DFT results

* rhombohedral CaMgSiCO<sub>6</sub> in R3: revTPSS (remark: doubtful: it includes the strain energy of another functional's geometry) formation energy per atom -2.38 eV atom⁻¹
* Ca4Al6O13 in I-43m: SevenNet-l3i5 (machine-learned potential) formation energy per atom -3.05 eV atom⁻¹
* monoclinic ZrTi<sub>2</sub>SnTe<sub>8</sub> in P2/m, 2D sheet, 1 layer thick: DFT (LDA) (remark: doubtful: it includes the strain energy of another functional's geometry) formation energy per atom -0.47 eV atom⁻¹
* monoclinic Bi<sub>2</sub>Sb<sub>4</sub>Se<sub>3</sub>Te<sub>6</sub> in C2/m, 2D sheet, 1 layer thick: PET-OMat-S+D3(BJ) (machine-learned potential) formation energy per atom -0.16 eV atom⁻¹
* MgZnIn4O8 in F-43m: MACE-MPA-0 (machine-learned potential) formation energy per atom -1.85 eV atom⁻¹
* orthorhombic Zn<sub>3</sub>S<sub>2</sub>Se in Imm2: DFT (LDA) formation energy per atom -0.83 eV atom⁻¹
* monoclinic Pb<sub>3</sub>Sn<sub>3</sub>S<sub>3</sub>Te<sub>2</sub>Se in Cm: SevenNet-0 (machine-learned potential) formation energy per atom -0.44 eV atom⁻¹
* monoclinic MoTe<sub>2</sub> in P2<sub>1</sub>/m, 2D sheet, 1 layer thick: MACE-MPA-0 (machine-learned potential) (remark: doubtful: it includes the strain energy of another functional's geometry) formation energy per atom -0.27 eV atom⁻¹